Simulation summary

When monoclinic W₃GeSi₅ (space group Cm, no. 8) (sheared by +1.5% between the [001] and [010] axes) is calculated with GGA-PBEsol (remark: doubtful), the density of states N(E) averaged over approximately E_F ± 0.2 eV is 0.119 states/eV per atom. We ran AM05 on Cu2Sb (space group P4/nmm) (-0.5% uniaxial strain along [110]) and found that its density of states N(E) averaged over approximately E_F ± 0.2 eV is 0.283 states/eV per atom, its E(ε) − E(0) is 0.144 meV/atom and its axial stress under uniaxial loading (tensile positive) is -0.467 GPa. We ran LDA (VWN) on γ′-Fe₄C and found that its density of states N(E) averaged over approximately E_F ± 0.2 eV is 1.052 states/eV per atom, its spin polarization near the Fermi level is -71.81 % and its max. atomic spin moment m_s is 2.923 μB. We ran r2SCAN meta-GGA on trigonal TaSi₄C₃Ge₂ (space group P3m1, no. 156) and found that its density of states N(E) averaged over approximately E_F ± 0.2 eV is 0.275 states/eV per atom.